crystal  space group  theory  result
Ti$_2$MoP$_2$  P4/mbm  HSE06 hybrid DFT  elastic stiffness c33 309.6 GPa; elastic stiffness c44 130.5 GPa; polycrystalline Poisson's ratio ν (Hill average) 0.249; polycrystalline longitudinal sound velocity 7.612 km s⁻¹; polycrystalline transverse sound velocity 4.397 km s⁻¹; Debye temperature from elastic wave velocities 605.3 K
Sc$_9$Al$_3$O$_2$  P$\bar{3}$m1  DFT (PBEsol)  elastic stiffness c33 177.4 GPa; elastic stiffness c44 52.37 GPa; polycrystalline Poisson's ratio ν (Hill average) 0.243
Hf$_4$SnC$_2$Se  P$\bar{6}$m2  DFT (PBEsol)  elastic stiffness c33 295.4 GPa; elastic stiffness c44 121.5 GPa; polycrystalline Poisson's ratio ν (Hill average) 0.227; polycrystalline longitudinal sound velocity 4.980 km s⁻¹; polycrystalline transverse sound velocity 2.961 km s⁻¹; Debye temperature from elastic wave velocities 385.4 K
In$_5$Ga$_2$N$_7$  I$\bar{4}$m2  DFT (PBEsol)  elastic stiffness c33 198.4 GPa; elastic stiffness c44 88.75 GPa; polycrystalline Poisson's ratio ν (Hill average) 0.314; Vickers hardness (empirical model) 9.463 GPa